First-principles data

r2SCAN+rVV10 predicts that one Pb atom on free-standing monolayer 1H-MoSe2 with a vacancy of one Mo and three of its Se neighbours (cut from the upper face) (where it lands from above) has a Bader charge of Pb of 0.56 e, a Hirshfeld moment of Pb of 0.18 μB, a net spin moment of 2 μB and a shortest Pb-Mo distance of 2.99 Å.
r²SCAN gives one excess Pb atom in organosilicate low-k dielectric (SiCOH) with 1/4 of bridges as CH₂ (charge q = 0, average of all cells) (remark: the glass is a bond-switching model) a Bader charge of Pb (at the transition state of migration) of 0.68 e, a net spin moment (at the transition state of migration) of 0.0 μB, a distance from Pb to its nearest atom (at the transition state of migration) of 1.91 Å and a strain energy of the glass (at the transition state of migration) of 3.13 eV.